Calculated properties

* non-crystalline In–Ga–Zn oxide with [In]:[Ga]:[Zn] = 5:1:3, O atom (neighbours Ga at 1.87 Å (which has 4 O), Zn at 1.88 Å (3 O), Zn at 1.91 Å (4 O); 2.86 Å from the defect) at an O vacancy (charge +2; the missing O was bonded to 2 In and 2 Zn; nearest metals In at 2.4 Å, Zn at 2.5 Å, Zn at 2.5 Å, In at 2.7 Å and Zn at 3.0 Å), smeared by 1 eV, energy axis anchored to the peak position measured for ZnO: r²SCAN with a full core hole (remark: such values missed their lab check; a learned potential made the glass) oxygen K-edge photoabsorption onset (defined by σ reaching 0.25 Mb) 531.87 eV, center of gravity of the O K-edge absorption from 528 to 548 eV 538.64 eV, O K-edge XAS peak position (1st of 4 peaks) 535.1 eV, energy position of oxygen K-edge XANES peak 2 of 4 538.1 eV, O K-edge XANES peak position (peak 3 of 4) 540.5 eV, O K-edge XAS peak position (4th of 4 peaks) 545.1 eV
* single Ti atom on unsupported 1H-phase WSe2 monolayer with a pore left by removing one W and its full shell of six Se: r²SCAN+rVV10 (remark: not checked against measurements; may not be converged; the empty opening is metastable; leaving the opening costs more) permeation barrier across the sheet, referenced to the landing site 0.11 eV
* β-Si3N4(0001) bearing 6.0 NH2 groups and 6.0 NH groups per nm², reaction N-H* + MoF6 → N-MoF5* + HF (first ligand exchange), 1.50 nm² surface cell: rev-vdW-DF2//r²SCAN+rVV10 (remark: r2SCAN+rVV10 missed its lab check on barriers; a lower path may exist) activation barrier relative to the adsorbed state 1.00 eV, relative energy of the transition state (zero = separated reactants) 0.20 eV, maximum uphill energy along the full pathway through desorption, from any state to any later one 1.00 eV
* amorphous InGaO_x (In/Ga = 3/1), O atom (bonded to 2 In and 1 Ga; 2.61 Å from the defect) at an O vacancy (charge +2; the missing O was bonded to 2 In and 2 Ga; nearest metals In at 2.2 Å, Ga at 2.4 Å, In at 2.5 Å, Ga at 2.6 Å and Ga at 3.4 Å): DFT-r2SCAN (remark: such values missed their lab check; a learned potential made the glass; includes a lasting rearrangement of the glass) ¹⁷O quadrupole coupling constant (C_Q) 4.10 MHz, quadrupolar asymmetry parameter ηQ 0.52
* otherwise chlorine-covered silicon (001)-(2×1) surface, reaction Si2H6(g) → Si2H5* + H* (dissociative adsorption) at the two atoms of one dimer (bare Si and bare Si), 2.36 nm² surface cell: transition-state theory on HSE06-D3(BJ)//r²SCAN+rVV10 with a ωB97M-V cluster correction (remark: r2SCAN+rVV10 missed its lab check on barriers) log10 of the rate constant in s⁻¹ from the adsorbed state at 800 °C 10.8, log10 of the rate constant in s⁻¹ from the adsorbed state at 1000 °C 11.1
* isolated slab with 5 metal-atom layers built from bulk P42/nmc ZrO2 in the (100) orientation, clean slab, indexed to a 3.6 × 3.6 × 5.2 Å bulk cell: r²SCAN+rVV10 (remark: not checked against measurements) diagonal component of the surface stress tensor along the 5.20 Å cell edge (tension positive) -0.22 N/m, surface stress perpendicular to the 5.20 Å cell edge (tensile positive) 6.49 N/m, shear surface stress abs(f12) (axis 1 along the 5.20 Å lattice vector) 0.03 N/m
* clean (100) surface of TiN, reaction [C5H7O2]* + MoF6 → F* + [C5H7O2]MoF5* at a full inhibitor layer of acetylacetone (enol) (bound by Hacac → C5H7O2* + ½ H2; 3.4 per nm²), 1.78 nm² supercell: optB88-vdW//r²SCAN+rVV10 (remark: not checked against measurements; from a constrained structure, not a true saddle; its electronic state is in doubt) ΔETS (vs. separated reactants) 1.15 eV
* gaseous GeCl3(NH2)⁺, doublet, cation of: aminotrichlorogermane: ωB97X-D3(BJ) highest Hirshfeld-partitioned spin population at a single Cl center 0.04, Hirshfeld spin population ρs(amido) 0.92
* non-crystalline In–Ga–Zn oxide with [In]:[Ga]:[Zn] = 1:2:1, In atom (bonded to 5 O; 2.62 Å from the defect) at an O vacancy holding two H (charge +2; as one H on metal and a hydroxyl; the missing O was bonded to 1 Ga and 3 Zn; nearest metals Zn at 1.8 Å, Zn at 1.9 Å, Zn at 2.1 Å, Ga at 2.4 Å and In at 3.4 Å): LAK on r²SCAN geometries (remark: such values missed their lab check, which had only other elements; a learned potential made the glass) ¹¹⁵In C_Q 178 MHz
* polar orthorhombic Hf0.5Zr0.5O2 (space group 29) with cation-site Mg at 3.12% and compensating O vacancies on 1.56% of the O sublattice, (001) film, -3% biaxial strain, Zr16Hf15MgO63 SQS cell, homogeneous polarization switching with polar and spacer layers interchanged: DFT (LDA) (remark: the same calculation in r2SCAN+rVV10 missed its lab check; real films switch at far lower fields) intrinsic coercive field for forward switching, from the steepest slope of the energy path 11.7 MV/cm, backward-switching intrinsic Ec, from the steepest gradient of the energy–polarization path 9.6 MV/cm
* amorphous-phase La2Si2O7, reaction La-O + H2O → La-OH + H-O of one molecule with one La-O bond, one representative scissile bond (2.51 Å), attacked La centre bound to 7 O, leaving-group O bound to 1 Si and 2 La at 97° and 136° to the scissile bond: PBE0-D3(BJ) on r²SCAN+rVV10 geometries (remark: not checked against measurements; a learned potential made the glass; other bonds change too; the search is unsure in glasses with a metal) energy of the pre-reaction complex relative to the gas-phase molecule and the bare glass -0.28 eV
* monoclinic HfO2 (#14), S_O center, 1 × 10²⁰ cm⁻³ of neutral defects on threefold O sites, S in a relaxed off-centre position: HSE06 (partly with r²SCAN force constants) + T-matrix and Boltzmann transport (remark: the same calculation in r2SCAN missed its lab check; the host's anharmonic force constants fit less well than usual) ⟨τph-def⁻¹⟩ at 1.5 THz (mass difference only) 0.010 ns⁻¹, ⟨τph-def⁻¹⟩ at 2 THz (mass difference only) 0.032 ns⁻¹, ⟨τph-def⁻¹⟩ at 3 THz (mass difference only) 0.23 ns⁻¹, ⟨τph-def⁻¹⟩ at 4 THz (mass difference only) 2.3 ns⁻¹, ⟨τph-def⁻¹⟩ at 6 THz (mass difference only) 16 ns⁻¹, ⟨τph-def⁻¹⟩ at 8 THz (mass difference only) 26 ns⁻¹
* cleavage of the Si–Ge bond by HF in water for the SiH(OH)2-GeH3 cluster model of SiGe, 3 additional explicit H₂O, etchant at 1 mol L⁻¹, associative reaction path: ωB97M-V/C-PCM//B3LYP-D4 (remark: this method missed its lab check; in ωB97M-V/SMD it lies below a neighboring minimum, so is no barrier from that side) Gibbs free energy change at 25 °C from the isolated reactants to the third transition state (transfer of hydrogen) 30.3 kJ mol⁻¹
* regular network O atom close to the interface of amorphous HfO2 on amorphous InGaZnO4, 3.3 Å into the amorphous HfO2 from interface 2, total charge +1, reaction: O-H → H on another O, sought towards the channel's middle: DFT-HSE06 (remark: one path at one site in one model; the products have a lower arrangement; not checked against measurements) reverse reaction barrier 0.19 eV
* amorphous InGaO_x (In/Ga = 2/1), O atom (bonded to 1 In and 2 Ga; 3.09 Å from the defect) at an O vacancy (charge 0; the missing O was bonded to 3 In and 1 Ga; nearest metals In at 1.7 Å, In at 2.0 Å, Ga at 2.2 Å, In at 2.7 Å and Ga at 3.3 Å): DFT-r2SCAN (remark: not checked against measurements; a learned potential made the glass; includes a lasting rearrangement of the glass; with the core hole its sign may differ) initial-state ΔBE(O 1s) vs. the O mean in the defect-free film 0.65 eV, change in the atom's initial-state O 1s binding energy on introducing the defect 0.44 eV
* ZrSiTe (#129), r2SCAN-relaxed structure: LAK (remark: without dispersion, so weakly bound layers or chains may lie too far apart) ρ₀λ product along a (constant mean free path approximation) 20.5 ×10⁻¹⁶ Ω m², ρ₀λ product along c (constant mean free path approximation) 186 ×10⁻¹⁶ Ω m², resistivity-mean free path product ρλ in the constant-λ approximation (from the orientationally averaged conductivity) 29.1 ×10⁻¹⁶ Ω m²
* amorphous In-Ga-Zn oxide (In:Ga:Zn = 2:1:1), O atom (bonded to 1 Ga and 2 Zn; 3.26 Å from the defect) at interstitial H (charge +1; as a hydroxyl; nearest metals Zn at 2.5 Å, In at 2.7 Å, In at 2.8 Å, In at 3.2 Å and In at 3.2 Å): DFT-r2SCAN (remark: such values missed their lab check; a learned potential made the glass) ¹⁷O quadrupole coupling constant (C_Q) 5.30 MHz, quadrupolar asymmetry parameter ηQ 0.43
* C-alloyed polar Pca2₁ Hf0.5Zr0.5O2 with C on 3.12% of cation sites, zero stress, single Zr16Hf15CO64 SQS, single domain, axis 1 ∥ long axis, axis 3 ∥ P (fluorite reference): DFT-PBEsol (remark: not checked against measurements) second-order elastic constant C11 357 GPa, second-order elastic constant C22 365 GPa, second-order elastic constant C33 368 GPa, second-order elastic constant C23 125 GPa, second-order elastic constant C13 114 GPa, second-order elastic constant C12 138 GPa
* amorphous GaZnO_x (Ga/Zn = 1/2), O atom (bonded to 2 Ga and 2 Zn; 3.16 Å from the defect) at an O vacancy holding one H (charge +1; as H on metal; the missing O was bonded to 1 Ga and 3 Zn; nearest metals Ga at 1.8 Å, Zn at 1.9 Å, Zn at 2.4 Å, Zn at 3.0 Å and Zn at 3.2 Å): DFT-r2SCAN (remark: not checked against measurements; a learned potential made the glass; without the cell's charged background, about 0.2 eV higher per unit of positive charge; with the core hole its sign may differ) initial-state ΔBE(O 1s) vs. the O mean in the defect-free film 0.78 eV, change in the atom's initial-state O 1s binding energy on introducing the defect 0.13 eV
* InGaZnO4 with an amorphous structure, 13 O atoms (those within 4 Å of the defect) at an O vacancy (charge +2; the missing O was bonded to 1 Ga and 3 Zn; nearest metals Zn at 2.1 Å, Zn at 2.1 Å, Ga at 2.1 Å, Zn at 2.3 Å and Ga at 3.1 Å): DFT-r2SCAN (remark: not checked against measurements; a learned potential made the glass; without the cell's charged background, about 0.2 eV higher per unit of positive charge) initial-state contribution to the mean oxygen 1s binding-energy shift from the same atoms in the absence of the defect 0.22 eV
* α-BeO, H_i center, charge state +1, free-carrier scattering neglected, directionally averaged: HSE06 (partly with r²SCAN force constants) + T-matrix and Boltzmann transport (remark: the same calculation in r2SCAN missed its lab check on dopants that give free carriers; the defect's scattering is probably a little low; rough, as an atom is too loosely held to be harmonic) phononic thermal conductivity at 300 K with 1 × 10¹⁷ defects per cubic centimeter 382 W/(m K), lattice thermal conductivity κL (300 K, 1e18 defects/cm³) 375 W/(m K), phonon contribution to the thermal conductivity at 300 K with 1 × 10¹⁹ defects per cm³ 328 W/(m K), 300 K lattice thermal conductivity at a defect density of 1E20 cm-3 178 W/(m K), lattice thermal conductivity at 300 K for a defect concentration of 1 × 10²¹ cm⁻³ 57.5 W/(m K)
* a shorted capacitor of tetragonal (P4mm) KNbO3 (001) between VN(001) electrodes, 17 cation planes thick, ending in KO, rock-salt VN strained to fit the film, abrupt single-domain model, polarity named as it started: PBEsol on r²SCAN+rVV10 geometries (remark: the same calculation in HSE06 missed its lab check; the film lost most of its polarization as it relaxed; carriers spilled into the film in r2SCAN+rVV10, so barriers and fields reflect a pinned band edge, not the interface; rough, as the potential in the film isn't linear) conduction-band offset from the electrode Fermi level (P away from the interface) -0.55 eV, EC − EF at the interface that the polarisation points towards -0.57 eV, Φp (P pointing away from the interface) 2.05 eV, p-type SBH (polarization into the interface) 2.07 eV
* C dopant at the fcc-Cu Σ7(111) twist GB, most stable interstitial site, solute coverage of 1 atom per 1.16 nm²: DFT-r2SCAN (remark: this method missed its lab check) energy change on moving the solute from an interstitial site in bulk Cu to the segregation site -0.58 eV
* the gas-phase dissociative electron attachment e⁻ + La(SMe)3 → La(SMe)2⁻ (rearranged) + SMe: B2GP-PLYP-D3(BJ)//ωB97X-D3(BJ) (remark: not checked against measurements) 0 K thermochemical limit for the reaction 2.91 eV
* AlN(0001), with NH2 on three in four of the top Al atoms and NH3 on the rest, after adsorbing 4.0 HF per nm², 1.00 nm² cell: r²SCAN+rVV10 (remark: the polar slab has an unscreened field) avg. Bader partial charge, added F on 1 Al -0.90 e, d_F-Al (avg.), added F bound to 1 Al 1.704 Å
* single gas-phase pair of neutral N and V atoms, state: lowest found, energy reference: free atoms: scalar-relativistic MP2 (remark: not checked against measurements) interaction energy ΔE_int at 1.4 Å -5.068 eV
* 3C-GaP, Si_P center, q = -1, defect density 1×10²⁰ cm⁻³, RTA at 300 K, without phonon-carrier scattering: HSE06 (partly with r²SCAN force constants) + T-matrix and Boltzmann transport (remark: the same calculation in r2SCAN missed its lab check on dopants that give free carriers; the defect's scattering is probably a little low) frequency below which phonons carry 50% of the heat 2.0 THz, Λph at 50% cumulative κph 860 nm
* amorphous Ta2O5 with 4.7 OH per nm², reaction O-H* + Ru(EtCp)2 → O-Ru(EtCp)* + EtCpH (Ru(EtCp)2 = bis(ethylcyclopentadienyl)ruthenium) at a full inhibitor layer of bis(dimethylamino)dimethylsilane (bound by SiMe2(NMe2)2 + H* → SiC4H12N* + C2H7N; 3.1 per nm²), 1.27 nm² cell: r²SCAN+rVV10 (remark: not checked against measurements; from a constrained structure, not a true saddle; one patch of a glass that a learned potential made; the slab has a lower form) ΔETS (vs. separated reactants) 5.66 eV, activation energy from the adsorbed state 6.30 eV, ETS(inhibited) − ETS(uninhibited), each at its best site 5.53 eV
* gas-phase dissociative electron attachment e⁻ + Mo(vinyl)F5 → MoF5⁻ + C2H3: PBE0-D3(BJ)//ωB97X-D3(BJ) (remark: not checked against measurements) 0 K thermochemical limit for the reaction -1.81 eV
* bare (0001)-oriented Ru, band of the Ru-C stretch of CH bonded to two C and Ru (mixed with the skeletal bend at CH bonded to two C and Ru; the higher in wavenumber of 2 such; one mode per cell) at the reacting site after the step aniline → NHPh* + H* (aniline dissociates at a bond to H), cell area 1.0 nm²: DFT-PBEsol (remark: not checked against measurements; the product may have lower forms) IR intensity per cell with the field normal to the surface 0.0 km/mol
* gas-phase reaction SnCl4(SMe2) → SnCl4 + Me2S: a collision-limit estimate on ωB97M(2)//PBE0-D3(BJ) (remark: not checked against measurements) maximum possible log10 k∞ at 200 °C, k∞ in s⁻¹ 12.9
* Pb2ZrTiO6 (#160), Ta_i center: DFT-HSE06 (remark: a lower state may be missing; the guest may have taken a host atom's site; an unsure finite-size correction; this method missed its lab check on levels) ZPL energy for hole capture by the +4 charge state 2.39 eV, Franck-Condon shift dFC for capture of a hole by a center of charge +4 0.60 eV, average phonon energy ⟨ħω⟩ for hole trapping at a defect of charge +4 58 meV, Huang–Rhys factor S (lower bound, hole capture, q = +4) 10.3, crossing-point barrier for nonradiative multiphonon hole capture by the center in charge state +4 1.33 eV, luminescence band maximum for radiative capture of a hole by the defect with charge +4 1.79 eV